Calculated properties

formula & case & theory & remark & product-state energy relative to the isolated neutral passivated site and a hole at the top of the Si0.75Ge0.25 valence band [eV] \\
\hline
Si_3≡Si• near SiO2 on Si0.75Ge0.25(001) strained to the Si lattice & 0.8 Å into the Si0.75Ge0.25 from interface 2, total charge +1, reaction: Si-H → H in one of that atom's back bonds & DFT (r2SCAN) & one path at one site in one model; the products have a lower arrangement; the same calculation in HSE06 missed its lab check & 1.81 \\